Simulation summary

transition-state theory on HSE06-D3(BJ)//r2SCAN+rVV10 with a ωB97M-V cluster correction gives the reaction O-H* + In(acac)3 → O-In(acac)2* + Hacac (first ligand exchange) on α-cristobalite SiO2(101) with a single-silanol density of 4.9 nm⁻² (slab area 1.63 nm² per cell) (remark: r2SCAN+rVV10 missed its lab check on barriers; a higher saddle may lie on the way; the products lie above the transition state) a log10(k/s⁻¹) from the adsorbed state at 100 °C of 8.9, a log10(k/s⁻¹) from the adsorbed state at 200 °C of 9.7, a log10(k/s⁻¹) from the adsorbed state at 300 °C of 10.2 and a log10(k/s⁻¹) from the adsorbed state at 400 °C of 10.6.